First-principles data

r2SCAN+rVV10 run on Si(100)-(2×1):H with one H per dimer atom, etch step (*Si)2(*SiH)SiF + HF(g) + H2O(g) → (*Si)2SiF2 + *SiH2 + H2O(g) (HF breaking the Si-Si dimer bond, with H2O as the proton's relay; doped with As; As in place of a subsurface Si, two bonds from the site), 1.18 nm² surface cell (remark: a state is metallic, and so sensitive to the k-mesh; for very heavy doping, and the dopant's effect is uncertain by about 0.1 eV) finished: ΔZPE of reaction (isolated reactants to isolated products) = 0.04 eV